Simulation summary

[PBEsol on HSE06 geometries] diamond cubic silicon, complex formed by cobalt in an interstitial position and carbon on a lattice site (Co_i–C_Si), charge 0, spin 1/2, about C2v symmetry, nucleus: Si with 4 Si at 2.33 to 2.40 Å and 1 Co at 2.34 Å, 2.34 Å from the atom with the most spin, mean of 2 alike (remark: the isotropic part lacks core polarization): isotropic ²⁹Si hyperfine coupling a = -2.32 MHz, axial ²⁹Si hyperfine coupling b (A∥ = a + 2b) = -5.43 MHz